Calculated properties

monoclinic Cs2Pb2Cl3Br3 (space group Cm) / LDA / volume: 36.4 Å³/atom
trigonal Cd4Hg2SeS5 (space group P3m1) / PBEsol / volume: 25.5 Å³/atom
ilmenite-type ZnSnO3 / PBE / volume: 11.9 Å³/atom
monoclinic TaNbO5 (space group P2/m) / r²SCAN / volume: 17.2 Å³/atom